Formula & Symmetry & System & Theory & Remark & Binding energy of interstitial B to the vacancy (positive if they attract, without zero-point energy) [eV] & Binding energy of interstitial B to the vacancy (positive if they attract, with zero-point energy from r2SCAN) [eV] \\
\hline
ruthenium oxide & #136 & boron trapped by the ruthenium vacancy, B coordinated by 3 O & RPBE on rescaled r2SCAN geometries & not checked against measurements; run without spin, though r2SCAN would give the crystal moments & 2.26 & 2.25 \\
cobalt disilicide & #225 & boron trapped by the silicon vacancy, B coordination: 4 Co + 3 Si & RPBE on rescaled r2SCAN geometries & not checked against measurements; the lowest interstitial has a host atom off its site, which may take a high barrier to reach; in the undisturbed crystal it would dissolve less, bind to vacancies much more strongly and perhaps move faster & 1.23 & 1.22 \\